crystal  case  method  remark  result
tetragonal CuGaS2(110) deposited on tetragonal ZnGeP2(110)  -  r2SCAN+rVV10  not checked against measurements  valence offset (film less substrate) 0.05 eV; conduction offset (film less substrate) -0.06 eV
K0.5Ag0.5NbO3/KNbO3, strained to NdScO3 (001)  -  a dielectric-dependent hybrid with spin–orbit coupling  this method failed a lab check: barrier for electrons  electron barrier from the first layer into the second -0.082 eV
AlAs0.5P0.25Sb0.25/MgS0.5625Se0.4375 on GaAs(110)  -  HSE06 with spin–orbit coupling  -  hole barrier from the first layer into the second 2.225 eV; calculated first layer's gap 1.346 eV; calculated second layer's gap 3.889 eV
cubic CoSi(100) covered by W(100) [Pm-3n]  -  r2SCAN+rVV10  -  work of separation 4.62 J/m²; shortest distance across 2.34 Å; contact potential 0.65 eV
triclinic HfZrO4(001) [baddeleyite (001)] covered by cubic Ho2O3(100)  -  r2SCAN+rVV10  -  work of separation 1.90 J/m²; shortest distance across 1.95 Å; interface dipole -0.05 eV
cubic InSb(110) covered by hexagonal AlB2(0001)  -  r2SCAN+rVV10  this method failed a lab check: work of separation  work of separation 0.92 J/m²
cubic ScPtSb(100) deposited on cubic BaZrO3(100)  -  r2SCAN+rVV10 with HSE06 band edges  -  valence offset (film less substrate) 4.25 eV; conduction offset (film less substrate) 0.35 eV
tetragonal Pt2Si(101) on monoclinic Al2O3(100)  -  r2SCAN+rVV10 with HSE06 band edges  this method failed a lab check: a barrier's change between two metals on one substrate  electron barrier 3.14 eV; hole barrier 3.50 eV
In in place of Si at the interface of TiSi(010) on Si(110)  1.59×10¹⁴ per cm²  HSE06 hybrid DFT  an idealized interface; the same calculation in r2SCAN failed its lab check  shift of the electron barrier (doped less clean) 0.05 eV
rhombohedral KHoS2(10-11) covered by tetragonal CoPt(100)  -  r2SCAN+rVV10  this method failed a lab check: work of separation  work of separation 1.34 J/m²
Pm-3m TiRu(110) on F-43m CdS(110)  -  r2SCAN+rVV10 with HSE06 band edges  this method failed a lab check: a barrier's change between two metals on one substrate  electron barrier -0.20 eV; hole barrier 2.31 eV
PdGe on 6H-SiC(0001)  -  r2SCAN with HSE06 band edges  this method failed its lab check  electron barrier 1.30 eV; hole barrier 1.61 eV
crystalline Al3Ag/a-ZrO2 interface  -  r2SCAN meta-GGA  a learned potential made the glass; this method failed its lab check  effective work function 3.555 eV
orthorhombic SrN6(011) covered by cubic RuAl(110)  -  r2SCAN+rVV10  this method failed a lab check: work of separation  work of separation 1.49 J/m²
tetragonal Ag2BaGeS4(001) covered by cubic Lu2Ti2O7(100)  -  r2SCAN+rVV10  -  work of separation 0.99 J/m²; shortest distance across 2.16 Å; interface dipole -0.26 eV
hexagonal SrAgP(10-10) covered by tetragonal TiSb2(101)  -  r2SCAN+rVV10  -  shortest distance across 2.39 Å; interface dipole 0.68 eV